HSE06 hybrid DFT run on B-Ta2O5 in C2/c, Se on O's site, on the 8f site with 2 Ta neighbours at a mean 1.92 Å finished: distance from the Se atom to its nearest neighbour, O (charge +6) = 1.63 Å, displacement of the Se atom from the lattice site (charge +6) = 1.48 Å, distance from the Se atom to its nearest neighbour, O (charge +4) = 1.71 Å, displacement of the Se atom from the lattice site (charge +4) = 1.35 Å, distance from the Se atom to its nearest neighbour, O (charge +2) = 1.85 Å, displacement of the Se atom from the lattice site (charge +2) = 0.85 Å
r2SCAN meta-GGA run on MgO in Fm-3m, Se on O's site finished: distance from the Se atom to its nearest neighbour, O (charge +4) = 1.79 Å, displacement of the Se atom from the lattice site (charge +4) = 1.52 Å
HSE06 hybrid DFT run on anatase TiO2 in I41/amd, Se on O's site finished: distance from the Se atom to its nearest neighbour, O (charge +6) = 1.70 Å, displacement of the Se atom from the lattice site (charge +6) = 1.92 Å, distance from the Se atom to its nearest neighbour, O (charge +2) = 1.88 Å, displacement of the Se atom from the lattice site (charge +2) = 1.11 Å, distance from the Se atom to its nearest neighbour, Ti (charge 0) = 2.36 Å, displacement of the Se atom from the lattice site (charge 0) = 0.80 Å